According to ωB97X-D3(BJ), gaseous Y(NMe2)3⁺ (doublet, cation of: tris(dimethylamido)yttrium) has a Hirshfeld atomic charge of Y of 0.91 e, an algebraically smallest sum of Hirshfeld atomic charges over one N(CH₃)₂ ligand of -0.13 e, a highest sum of Hirshfeld atomic charges within one dimethylamido ligand of 0.35 e, a net Hirshfeld spin population at the Y site of 0.01, a minimum Hirshfeld spin population on a single dimethylamido ligand of 0.00 and a highest Hirshfeld spin population of any NMe2 group of 0.95.